[HSE06] ordered W0.4Mo0.6N [P-6m2]: density of states N(E) averaged over approximately EF ± 0.2 eV = 0.460 states/eV per atom
[LDA] ordered MnCd0.5Zn0.5O2 [I-42m] (remark: not the ground state): density of states N(E) averaged over approximately EF ± 0.2 eV = 0.232 states/eV per atom, spin polarization near EF = 85.19 %, maximum local spin moment = 4.231 μB
[PBEsol] InGa3AsBi3 [R3m]: density of states N(E) averaged over approximately EF ± 0.2 eV = 0.136 states/eV per atom, shear modulus (VRH average) = 19.21 GPa, modulus of elasticity (Hill average) = 50.22 GPa, stiffness matrix element C11 = 70.09 GPa, stiffness matrix element C12 = 31.03 GPa, stiffness matrix element C13 = 26.43 GPa
[PBEsol] ordered Ba0.5Sr0.5ZnSi [P-3m1]: density of states N(E) averaged over approximately EF ± 0.2 eV = 0.289 states/eV per atom, shear modulus (VRH average) = 36.98 GPa, modulus of elasticity (Hill average) = 89.87 GPa, stiffness matrix element C11 = 116.6 GPa, stiffness matrix element C12 = 24.75 GPa, stiffness matrix element C13 = 31.36 GPa
[rSCAN] fcc Cu: density of states N(E) averaged over approximately EF ± 0.2 eV = 0.283 states/eV per atom, avg. Fermi velocity vF = 11.54 10⁵ m/s
[PBEsol] fluorite-type CoSi2 [Fm-3m], +4.5% shear strain between [110] and [001]: density of states N(E) averaged over approximately EF ± 0.2 eV = 0.349 states/eV per atom, avg. Fermi velocity vF = 7.247 10⁵ m/s, strain-induced change in total energy = 7.906 meV per atom, σ_shear = 4.308 GPa
[MS1] Rh6La2BC [Fm-3m], on the lattice of Sm2Rh6BC: density of states N(E) averaged over approximately EF ± 0.2 eV = 0.520 states/eV per atom
[PBEsol] Hf2GeN [P63/mmc], +2.4% biaxial strain in the (0001) plane, other dimensions held: density of states N(E) averaged over approximately EF ± 0.2 eV = 0.373 states/eV per atom, strain-induced change in total energy = 19.19 meV per atom, ⟨σ∥⟩ (tension positive) = 8.127 GPa
[LDA] PbSi3C3Sn [Pm], -1% biaxial strain in the (001) plane: density of states N(E) averaged over approximately EF ± 0.2 eV = 0.258 states/eV per atom, strain-induced change in total energy = 2.136 meV per atom, ⟨σ∥⟩ (tension positive) = -2.328 GPa
[HSE06] BiPtEr [F-43m]: density of states N(E) averaged over approximately EF ± 0.2 eV = 0.030 states/eV per atom, spin polarization near EF = -8.46 %, maximum local spin moment = 3.022 μB
[vdW-DF-cx] CuTaTi [P4/nmm], at 6 GPa: density of states N(E) averaged over approximately EF ± 0.2 eV = 0.877 states/eV per atom
[r²SCAN] TbRu2B2 [I4/mmm], -1% uniaxial strain along [110]: density of states N(E) averaged over approximately EF ± 0.2 eV = 1.240 states/eV per atom, spin polarization near EF = -62.99 %, maximum local spin moment = 5.992 μB
[r2SCAN+SOC] ScZnGa5 [P4/mmm]: density of states N(E) averaged over approximately EF ± 0.2 eV = 0.316 states/eV per atom
[r²SCAN] PbHgCu2S4 [I-42m], +2% biaxial strain in the (001) plane: density of states N(E) averaged over approximately EF ± 0.2 eV = 0.246 states/eV per atom, strain-induced change in total energy = 3.066 meV per atom, ⟨σ∥⟩ (tension positive) = 1.097 GPa
[LDA] ordered Si0.5Sn0.5 [Pmna]: density of states N(E) averaged over approximately EF ± 0.2 eV = 0.074 states/eV per atom
[rVV10] ZrSn2S3Te3 [P3m1]: density of states N(E) averaged over approximately EF ± 0.2 eV = 0.362 states/eV per atom